{"formula": "triclinic Zn8CdMgTe10", "sg": "P1", "xc": "HSE06 hybrid DFT", "computed maximum bandgap in the neighbourhood of the Fermi energy [eV]": 2.101, "computed HOMO-LUMO gap [eV]": 2.101}
{"formula": "LiSc2NbN4", "sg": "Fmm2", "case": "neutral N vacancy (next to 2 Li, 2 Nb and 2 Sc), 32-atom cell", "xc": "DFT (PBEsol)", "computed maximum bandgap in the neighbourhood of the Fermi energy [eV]": 0.240, "computed HOMO-LUMO gap [eV]": 0.000}
{"formula": "rhombohedral ordered Ga0.875Al0.125P", "sg": "R3m", "xc": "HSE06 hybrid DFT", "computed maximum bandgap in the neighbourhood of the Fermi energy [eV]": 2.241, "computed HOMO-LUMO gap [eV]": 2.241}
{"formula": "orthorhombic TlNa3I4", "sg": "Cmmm", "case": "Te replacing I (next to 5 Na and 1 Tl), 12.5% Te", "xc": "DFT-LDA", "remark": "doubtful: the moment doesn't fit the electron count, so bands are partly filled on this k-mesh", "computed maximum bandgap in the neighbourhood of the Fermi energy [eV]": 2.361, "computed HOMO-LUMO gap [eV]": 0.000}
{"formula": "orthorhombic MoW3S2Te6", "sg": "Pmm2", "xc": "rev-vdW-DF2", "computed maximum bandgap in the neighbourhood of the Fermi energy [eV]": 0.400, "computed HOMO-LUMO gap [eV]": 0.400}
{"formula": "TaNbO5", "sg": "P21/m", "xc": "HSE06 hybrid DFT", "computed maximum bandgap in the neighbourhood of the Fermi energy [eV]": 3.569, "computed HOMO-LUMO gap [eV]": 3.569}
{"formula": "orthorhombic MgLi2I4", "sg": "Cmmm", "case": "Br replacing I (5-fold site), 1 in 16", "xc": "HSE06 hybrid DFT", "computed maximum bandgap in the neighbourhood of the Fermi energy [eV]": 4.423, "computed HOMO-LUMO gap [eV]": 4.423}
{"formula": "tetragonal ReOCl4", "sg": "I4", "case": "neutral vacant O site, 30-atom cell", "xc": "HSE06 hybrid DFT", "computed maximum bandgap in the neighbourhood of the Fermi energy [eV]": 0.657, "computed HOMO-LUMO gap [eV]": 0.657, "total magnetization of the cell [Bohr magnetons]": 5, "maximum local spin moment [Bohr magnetons]": 1.132}
{"formula": "cubic AgBC4N4", "sg": "P-43m", "case": "Te replacing B, 1 in 4", "xc": "r2SCAN+D3(BJ)-ATM", "computed maximum bandgap in the neighbourhood of the Fermi energy [eV]": 2.041, "computed HOMO-LUMO gap [eV]": 0.968}
{"formula": "K2YScTe4", "sg": "P2/m", "case": "neutral Y vacancy, 32-atom cell", "xc": "TM", "remark": "doubtful: the moment doesn't fit the electron count, so bands are partly filled on this k-mesh", "computed maximum bandgap in the neighbourhood of the Fermi energy [eV]": 1.100, "computed HOMO-LUMO gap [eV]": 0.000}
{"formula": "HgZn2S2Se", "sg": "R3m", "xc": "revM11", "computed maximum bandgap in the neighbourhood of the Fermi energy [eV]": 5.563, "computed HOMO-LUMO gap [eV]": 5.563}
{"formula": "monoclinic Ga2In3P2As3", "sg": "Cm", "case": "neutral P-on-As antisite (next to 3 Ga and 1 In), 30-atom cell", "xc": "r2SCAN meta-GGA", "computed maximum bandgap in the neighbourhood of the Fermi energy [eV]": 0.659, "computed HOMO-LUMO gap [eV]": 0.659}